DFT results

formula, symmetry, case, functional, remark, result
HfZr2Se4, No. 1, -, r²SCAN, -, heat of formation -1.48 eV per atom
ordered CsCl0.75Br0.25, No. 221, "neutral vacancy on the cesium sublattice (V_Cs) (next to 2 Br and 4 Cl), 32-atom supercell", r²SCAN, doubtful, net μ_spin per cell 1 Bohr magnetons
Y3ZrO, No. 166, "hafnium dopant on a zirconium site (Hf_Zr), sublattice concentration 1/7", r²SCAN+D3(BJ)-ATM, -, density of electronic states g(E) within roughly 0.4 eV on either side of the Fermi level 1.126 states/eV per atom
Fe3CoPtNi5, No. 6, -, MACE-MPA-0 (machine-learned potential), -, V/N 11.8 Å^3/atom
Pt4NiAlCo4, Cmmm, -, r²SCAN, -, average distance d_avg from Co to the 14 nearest atoms 2.801 angstrom
MgCdCu3Ga, No. 186, -, HSE, -, calculated bandgap energy 0.00 eV
TiS2, I41/amd, "Sb substituting for Ti, 1 in 8", MACE-MPA-0 (machine-learned potential), -, substitution energy 3.30 eV
PdNiGe, No. 129, "indium dopant on a nickel site (In_Ni), sublattice concentration 1/8", GGA-PBEsol, -, density of electronic states g(E) within roughly 0.4 eV on either side of the Fermi level 0.411 states/eV per atom